First-principles data

Compound & Space group & Method & net magnetic moment μ [μB per atom] \\
\hline
eta-carbide Mo3Mn3C & - & r2SCAN & 0.41 \\
Na2Zn2Si2O7 & Ama2 & r2SCAN+rVV10 & 0.00 \\